Calculated properties

LAK on r²SCAN geometries gives an O atom (neighbours Zn at 1.87 Å (which has 4 O), Zn at 1.92 Å (4 O), Zn at 1.94 Å (4 O), Zn at 2.14 Å (5 O); 2.47 Å from the defect) at interstitial H (charge -1; as H on metal; nearest metals Zn at 1.7 Å, Zn at 1.7 Å, Zn at 2.6 Å, Zn at 2.8 Å and Zn at 3.3 Å) in glassy InGaZnO4 (remark: such values missed their lab check; a learned potential made the glass; usually not the lowest form at this charge; includes a lasting rearrangement of the glass) a C_Q(¹⁷O) of 2.78 MHz and a quadrupole asymmetry parameter η of 0.26.
HSE06 (partly with r²SCAN force constants) + T-matrix and Boltzmann transport gives the La_C defect in 3C-SiC (charge +3, La relaxed off the site, no free-carrier scattering, 1e20 defects/cm³) (remark: the same calculation in r2SCAN missed its lab check on dopants that give free carriers; the defect's scattering is probably a little low; may not be converged in the phonon mesh; from a small supercell, whose images affect the defect strongly) a phonon thermal conductivity degradation (T = 300 K) of 76 % and an extra thermal resistivity at room temperature of 5.8 m K/kW.